According to r²SCAN ΔSCF on r²SCAN+rVV10 geometries, a C atom (in C5H3F6O2; bonded to H, O and 2 C) of reacted hexafluoroacetylacetone (enol) (turned into C5H3F6O2 (with H from the slab, on Si)) on H-terminated Si0.5Ge0.5(100)-(2×1) (one H per dimer atom) (surface coverage 0.82 nm⁻²) (remark: not checked against measurements; one random arrangement of the alloy; other products may be lower) has a C 1s binding energy shift relative to C bonded to O and 2 C in gas-phase Hhfac (heavy-atom neighbors at 1.23, 1.43 and 1.54 Å) of -2.49 eV, an initial-state part of the C 1s shift (relative to C bonded to O and 2 C in gaseous Hhfac, 1.23, 1.43 and 1.54 Å from its heavy neighbours) of -0.98 eV and a final-state (screening) part of the C 1s shift (relative to C bonded to O and 2 C in gaseous Hhfac, 1.23, 1.43 and 1.54 Å from its heavy neighbours) of -1.51 eV. According to r²SCAN+rVV10, Gd-substituted Al0.83Sc0.17N in the layered hexagonal phase, kept flat, with Gd at 8.33% cation-site occupancy (no applied stress, one SQS realization with cell contents Al36Sc8Gd4N48) has a CN_eff(Al) of 4.4, a d_mean(Al), bond length of 1.970 Å, a CN_eff(Gd) of 4.9, a d_mean(Gd), bond length of 2.240 Å, a CN_eff(Sc) of 4.8 and a d_mean(Sc), bond length of 2.106 Å. At the DD-PBE0 level, N_O in a-InGaZnO4 (cooling rate 3 K/ps) (where the host O had one 1.98 Å bond to Zn and three bonds to In of 2.15, 2.17 and 2.19 Å) (remark: a learned potential made the glass; not checked against measurements, and a related check on crystals missed; a single hole may be bound too weakly; one site in one model) shows a trap depth E_c − E_t (0/+) of 1.40 eV, a trap depth E_c − E_t (-/0) of 1.38 eV, a trap level E_t − E_v (0/+) of 2.18 eV and a trap level E_t − E_v (-/0) of 2.20 eV. At the CCSD(T)//PBE0-D3(BJ) level, the gas-phase reaction SiMe3(OiPr) → SiMe3(OH) + propene (remark: not checked against measurements) shows a ΔrH(298 K) of 59.2 kJ mol⁻¹. According to scalar-relativistic LDA, an isolated pair of neutral B and Sc atoms (lowest electronic state found, relative to the separate atoms) (remark: not checked against measurements) has an interaction energy at a separation of 0.8 Å of 57.23 eV, an interaction energy at a separation of 0.9 Å of 31.98 eV, an interaction energy at a separation of 1 Å of 17.70 eV, an interaction energy at a separation of 1.1 Å of 9.756 eV, an interaction energy at a separation of 1.2 Å of 5.294 eV and an interaction energy at a separation of 1.3 Å of 2.536 eV. According to DFT (r2SCAN), 1/3[1-100](0001) slip in AlN (P6_3mc, No. 186) (glide set, 3% compressive strain normal to the slip plane, including the work done against the constant normal stress) has a magnitude of the slip vector of 1.794 Å. According to r²SCAN+rVV10, Zr-substituted perovskite CaTiO3 (2 Zr on Ti sites per 8 formula units) (one special quasirandom structure, stress-free, space group P21) (remark: not checked against measurements; functionals give different space groups) has a CN_eff(Zr) of 6, a largest zirconium shift from the ideal position of 0.02 Å, an average bond length at the Ti sites of 1.955 Å, a shortest nearest-neighbour bond length at Ti sites of 1.861 Å, a CN_eff(Ti) of 5.7 and a largest titanium shift from the ideal position of 0.10 Å. At the r²SCAN+rVV10 level, (dimethylamino)trimethylsilane adsorbed on amorphous Si2N2O with surface coverages of 1.7 nm⁻² for NH2, 3.4 nm⁻² for OH and 3.4 nm⁻² for NH (1.18 nm² surface unit cell) (remark: one patch of a glass that a learned potential made; the slab has a lower form) shows a shortest N–H distance between the molecule and the surface (N in the molecule, H in the surface) of 1.79 Å and a Bader net charge of the adsorbate of 0.05 e. According to transition-state theory on r²SCAN-D4//PBE0-D3(BJ), the gas-phase reaction InH2(NiPr2) → InH2(NHiPr) + propene (remark: not checked against measurements) has a decadic logarithm of k∞ in s⁻¹ at a temperature of 200 °C of -13.9, a decadic logarithm of k∞ in s⁻¹ at a temperature of 300 °C of -9.1 and a decadic logarithm of k∞ in s⁻¹ at a temperature of 400 °C of -5.7. At the PBE0-D3(BJ)//ωB97X-D3(BJ) level, the gas-phase protolysis Rh(acac)(cod) + HI → Rh(cod)I + Hacac (Hacac: acetylacetone (enol), acac: acetylacetonate, cod: 1,5-cyclooctadiene) (remark: the same calculation in ωB97M-V missed its lab check on transition metals' reaction enthalpies) shows a reaction enthalpy ΔH_r (298 K) of 10.2 kJ mol⁻¹. At the ωB97M-V//PBE0-D3(BJ) level, the gas-phase reaction InMe2(NH2) → InMe2 + NH2 (remark: not checked against measurements) shows a bond dissociation enthalpy (BDE) at 298 K of 324.4 kJ mol⁻¹, a free energy change ΔG for the reaction at 298 K, 1 bar of 278 kJ mol⁻¹, a free energy change ΔG for the reaction at 500 K, 1 bar of 246 kJ mol⁻¹ and a free energy change ΔG for the reaction at 700 K, 1 bar of 214 kJ mol⁻¹. According to scalar-relativistic Hartree-Fock, an isolated neutral Ir–Bi atom pair (most stable electronic state found, E = 0 for the dissociated atoms) (remark: not checked against measurements) has an interaction energy at a separation of 0.45 Å of 8295.9 eV, an interaction energy at a separation of 0.5 Å of 5770.1 eV, an interaction energy at a separation of 0.6 Å of 3035.8 eV, an interaction energy at a separation of 0.7 Å of 1718.2 eV, an interaction energy at a separation of 0.8 Å of 1015.2 eV and an interaction energy at a separation of 0.9 Å of 621.9 eV.